DFT results

## an O vacancy in amorphous InGaZnO4 (cooled at 3 K/ps), mean over 4 sites with 1 In + 1 Ga + 1 Zn around the O site
HSE06 results
remark: a learned potential made the glass; probably too shallow; leaves out levels buried in the valence band; some of its traps are shallow in r2SCAN, and may ionise in a larger cell
EKS − E_CBM for the filled defect level, q = 0: -1.44 eV